According to PBEsol, Al5Co4NbTi2 [Pm, monoclinic] ((100) in-plane biaxial strain of -0.75%) has an a-axis lattice constant of 5.409 Å, a b lattice parameter of 3.649 Å, a lattice parameter c of 8.478 Å, a mass density of 5.829 g/cm³, an average distance from each atom to its closest neighbor of 2.525 Å and a minimum distance from Nb to its nearest neighbors of 2.597 Å. At the PBEsol level, AsO3Pb [Fm-3m, cubic] (pressure: 2 GPa) (remark: without LO-TO splitting) shows an ω_max(Γ) of 609 cm-1. At the rev-vdW-DF2 level, Ge2SSe [Pmn21] (-1% uniaxial strain along [100]) shows a largest S–ligand distance in the first coordination shell of 2.484 Å and a mean transverse strain ε_trans of 0.585 %. At the PET-OMat-S (machine-learned potential) level, Fe3NiPdPt [Pmm2, orthorhombic] shows an atomic volume of 13 Å3/atom. At the PBE level, CrSe2Ti [P-3m1, trigonal] (keeping the TiCrS2 lattice) (remark: doubtful) shows an average distance from each atom to its closest neighbor of 2.466 Å and an average nearest-neighbor distance at the 6-coordinate Se site of 2.483 Å. According to HSE06@PBE, SnSiO4 [Cmmm] (-1% uniaxial strain along [100]) has a calculated lowest direct bandgap of 3.755 eV. According to r²SCAN, Al2BiO6V [R3, rhombohedral] has a density of states N(E) averaged over approximately EF ± 0.2 eV of 0.454 states/eV per atom, a spin polarization around the Fermi energy of 100 % and a largest on-site spin moment of 1.899 Bohr magnetons. At the rev-vdW-DF2 level, C2PbSi [P-6m2, hexagonal] shows an elastic stiffness constant C44 of 3.76 GPa and a ν_VRH of 0.338.